Calculations on monoclinic Zr2Te3SeCl4 (Cm, No. 8) (+4.5% shear strain between [100] and [010]) with r2SCAN0 yield a calculated minimum direct energy gap of 2.421 eV, a strain-induced change in total energy of 4.910 meV per atom and a stress in shear of 1.159 GPa. With r2SCAN, we obtain for In3Al2P3N2 (R3m) a D_calc of 4.480 g cm⁻³, a mean nearest-neighbour distance of 2.215 angstrom, a lattice parameter a of 3.767 angstrom, a cell parameter along the c axis of 47.00 angstrom and an average nearest-neighbor distance at the 4-coordinate N site of 2.191 angstrom. With r2SCAN, we obtain for tetragonal intermetallic VAu4 (I4/m, No. 87) (remark: not the ground state) a lowest q = 0 optical phonon frequency ν_opt (minus sign if imaginary) of -115.1 cm⁻¹. With PET-OMAD-S+D3(BJ) (machine-learned potential), we obtain for tetragonal In4SnGeS2 (I-4, No. 82) a v_t (polycrystal) of 1.739 km/s and a Debye temperature from elastic constants of 191.6 K. Calculations on tetragonal NaAlGeO4 (I-4, No. 82) with r2SCAN yield a D_calc of 3.175 g cm⁻³, a mean nearest-neighbour distance of 1.839 angstrom, a lattice parameter a of 5.050 angstrom, a cell parameter along the c axis of 7.652 angstrom and an average nearest-neighbor distance at the 4-coordinate Al site of 1.748 angstrom. With r2SCAN, we obtain for cubic intermetallic Ni4In5Sn3 (P-43m, No. 215) a V/N of 20 Å3/atom. Calculations on Nb3Zn (Pm-3m) (on the lattice of Zr3Zn) with HSE06 yield a calculated energy band gap of 0.0 eV. Calculations on triclinic ordered Al0.75Ga0.25O (P1, No. 1) with PET-MAD-S 1.6 (machine-learned potential) yield a V/N of 15 Å3/atom. Calculations on cubic BaSi2 (+1% uniaxial strain along [001]) with r2SCAN yield a lowest q = 0 optical phonon frequency ν_opt (minus sign if imaginary) of 57.62 cm⁻¹. With HISS, we obtain for Ta3NbCr2 (P4/mmm) (on the lattice of Ta3NbMo2) a lowest q = 0 optical phonon frequency ν_opt (minus sign if imaginary) of -42.92 cm⁻¹. With PBEsol, we obtain for tetragonal ordered In0.2Ga0.8N (I-4m2, No. 119) a V/N of 12 Å3/atom. Calculations on tetragonal intermetallic MnReRh4Al6 (I4/mmm, No. 139) with PET-OMat-S (machine-learned potential) yield a B_0 of 181 GPa. Calculations on cubic RbPN2 (Fd-3m, No. 227) with HSE06 yield a lowest q = 0 optical phonon frequency ν_opt (minus sign if imaginary) of -56.30 cm⁻¹. With PET-OMAD-S (machine-learned potential), we obtain for rhombohedral B2PN (R3m, No. 160) an elastic modulus C44 of 177.0 GPa, an isotropic Poisson ratio (VRH) of 0.185, a Vickers hardness (empirical model) of 26.31 GPa, a longitudinal acoustic velocity (polycrystalline average) of 11.89 km/s, a v_t (polycrystal) of 7.393 km/s and a Debye temperature from elastic constants of 1181 K. With SOGGA, we obtain for cubic intermetallic PdIn (Pm-3m, No. 221) (+2.25% uniaxial strain along [111]) (remark: without LO-TO splitting) an ω_max(Γ) of 157 cm⁻¹. Calculations on CsCl-type PdAl with PBEsol yield a V/N of 14 Å3/atom. With MACE-MPA-0 (machine-learned potential), we obtain for tetragonal intermetallic PtCu2Al (P4/mmm, No. 123) a modulus of rigidity (Hill average) of 59.53 GPa, an E_Hill of 159.7 GPa, a max. Γ phonon freq. (computed cell) of 288.1 cm⁻¹ and an isotropic Poisson ratio (VRH) of 0.342. Calculations on monoclinic InAl2N2P (Cm, No. 8) with PBEsol yield a V/N of 15 Å3/atom. Calculations on tetragonal nickel hafnium nitride NiHfN2 (I41/amd, No. 141) with PET-OMat-S (machine-learned potential) (remark: not the ground state) yield a modulus of rigidity (Hill average) of 64.12 GPa, an E_Hill of 169.9 GPa, an elastic modulus C11 of 394.8 GPa, an elastic modulus C12 of 99.93 GPa, an elastic modulus C13 of 125.2 GPa and an elastic modulus C33 of 145.1 GPa. With HSE06, we obtain for Al5N2As3 (I-4m2) a ΔE_f of -0.7 eV per atom. With r2SCAN, we obtain for tetragonal intermetallic VPtAl2 (P4/mmm, No. 123) a basal-plane resistivity scaling figure of merit (ρ_0λ) of 11.54 10⁻¹⁶ Ω m² and an out-of-plane (c-axis) ρλ product of 11.48 10⁻¹⁶ Ω m². With r2SCAN, we obtain for orthorhombic CdZn2S2Se (C222, No. 21) a V/N of 20 Å3/atom. With MS-B86bl, we obtain for tetragonal manganese iron nitride Mn2Fe2N (P4/mmm, No. 123) a net spin moment of 2.4 μB per atom. Calculations on monoclinic zinc nitride ZnN6 (C2, No. 5) (-0.8% biaxial strain in the (001) plane) with r2SCAN yield a V/N of 14 Å3/atom.